Simulation summary

With HSE06, we obtain for the Ge–Y complex (Ge(Al)–Y(Al)) in wurtzite AlN (P63mc) (charge 0, spin 1/2, about C1 symmetry, nucleus: Al with 4 N at 1.87 to 1.90 Å, 3.17 Å from the atom with the most spin) (remark: this charge is never the stable one) a ²⁷Al nuclear quadrupole coupling constant (NQCC) of -1.95 MHz, a η_EFG of 0.79, a site spin magnetisation (Voronoi-cell integration) of 0.011 electrons, a Ns↑ − Ns↓ in the atom's PAW sphere of 0.002 electrons, a spin-up minus spin-down p occupation in the atom's PAW sphere of 0.003 electrons and a d-projected spin magnetization within the atom's PAW sphere of 0.002 electrons.